Calculated properties

Li2CaMgCl6 (R3, no. 146), zinc incorporated on the calcium sublattice (Zn_Ca), 1 in 4 by r2SCAN+rVV10 -> substitution energy 4.41 eV